{"compound": "BaSnS2", "space_group": "P21/c", "method": "r2SCAN+rVV10", "bulk modulus B [GPa]": 33}
{"compound": "Cs2RbAlAs2", "space_group": "Ibam", "method": "r2SCAN+rVV10", "bulk modulus B [GPa]": 18}